First-principles data

CNi₂Si₂Y₂ in #12 / r2SCAN meta-GGA / volume-specific absorption cross-section σ_abs/V of a small sphere in H₂O (400–700 nm): 17 μm²/μm³ / volume-specific absorption cross-section σ_abs/V of a small sphere in H₂O (700–1350 nm): 8.6 μm²/μm³
BaCuGaIr in #160 / r2SCAN meta-GGA / volume-specific absorption cross-section σ_abs/V of a small sphere in H₂O (400–700 nm): 20 μm²/μm³ / volume-specific absorption cross-section σ_abs/V of a small sphere in H₂O (700–1350 nm): 5.9 μm²/μm³
S₃Sc₆Se₂Si in #12 / r2SCAN meta-GGA / volume-specific absorption cross-section σ_abs/V of a small sphere in H₂O (400–700 nm): 20 μm²/μm³ / volume-specific absorption cross-section σ_abs/V of a small sphere in H₂O (700–1350 nm): 19 μm²/μm³
CLa₂MgSb in #123 / r2SCAN meta-GGA / volume-specific absorption cross-section σ_abs/V of a small sphere in H₂O (400–700 nm): 11 μm²/μm³ / volume-specific absorption cross-section σ_abs/V of a small sphere in H₂O (700–1350 nm): 9.7 μm²/μm³
AgSc₂Zn in #225 / r2SCAN meta-GGA / volume-specific absorption cross-section σ_abs/V of a small sphere in H₂O (400–700 nm): 22 μm²/μm³ / volume-specific absorption cross-section σ_abs/V of a small sphere in H₂O (700–1350 nm): 11 μm²/μm³
BLaNPt in #129 / r2SCAN meta-GGA / volume-specific absorption cross-section σ_abs/V of a small sphere in H₂O (400–700 nm): 17 μm²/μm³ / volume-specific absorption cross-section σ_abs/V of a small sphere in H₂O (700–1350 nm): 15 μm²/μm³
Ni₂Pt in #63 / r2SCAN meta-GGA / volume-specific absorption cross-section σ_abs/V of a small sphere in H₂O (400–700 nm): 13 μm²/μm³ / volume-specific absorption cross-section σ_abs/V of a small sphere in H₂O (700–1350 nm): 3.3 μm²/μm³
CuGa₃Rh₄ in #166 / r2SCAN meta-GGA / volume-specific absorption cross-section σ_abs/V of a small sphere in H₂O (400–700 nm): 16 μm²/μm³ / volume-specific absorption cross-section σ_abs/V of a small sphere in H₂O (700–1350 nm): 6.5 μm²/μm³
Ba₅Ga₂In₃Sn in #187 / r2SCAN meta-GGA / volume-specific absorption cross-section σ_abs/V of a small sphere in H₂O (400–700 nm): 16 μm²/μm³ / volume-specific absorption cross-section σ_abs/V of a small sphere in H₂O (700–1350 nm): 4.5 μm²/μm³
NbPd2Pt in Pmmn / r2SCAN meta-GGA / volume-specific absorption cross-section σ_abs/V of a small sphere in H₂O (400–700 nm): 7.6 μm²/μm³ / volume-specific absorption cross-section σ_abs/V of a small sphere in H₂O (700–1350 nm): 3.2 μm²/μm³
InNSnY₄ in #63 / r2SCAN meta-GGA / volume-specific absorption cross-section σ_abs/V of a small sphere in H₂O (400–700 nm): 20 μm²/μm³ / volume-specific absorption cross-section σ_abs/V of a small sphere in H₂O (700–1350 nm): 4.9 μm²/μm³
IrMgPdSn in #216 / r2SCAN meta-GGA / volume-specific absorption cross-section σ_abs/V of a small sphere in H₂O (400–700 nm): 25 μm²/μm³ / volume-specific absorption cross-section σ_abs/V of a small sphere in H₂O (700–1350 nm): 6.7 μm²/μm³
NbRh₅Ti₆ in #71 / r2SCAN meta-GGA / volume-specific absorption cross-section σ_abs/V of a small sphere in H₂O (400–700 nm): 12 μm²/μm³ / volume-specific absorption cross-section σ_abs/V of a small sphere in H₂O (700–1350 nm): 3.3 μm²/μm³
Al₆MgRu₅ in #71 / r2SCAN meta-GGA / volume-specific absorption cross-section σ_abs/V of a small sphere in H₂O (400–700 nm): 17 μm²/μm³ / volume-specific absorption cross-section σ_abs/V of a small sphere in H₂O (700–1350 nm): 5.4 μm²/μm³
CeSi₅ in #71 / r2SCAN meta-GGA / volume-specific absorption cross-section σ_abs/V of a small sphere in H₂O (400–700 nm): 10 μm²/μm³ / volume-specific absorption cross-section σ_abs/V of a small sphere in H₂O (700–1350 nm): 3.2 μm²/μm³
AgAu₄Ge₃La₂ in #115 / r2SCAN meta-GGA / volume-specific absorption cross-section σ_abs/V of a small sphere in H₂O (400–700 nm): 17 μm²/μm³ / volume-specific absorption cross-section σ_abs/V of a small sphere in H₂O (700–1350 nm): 6.2 μm²/μm³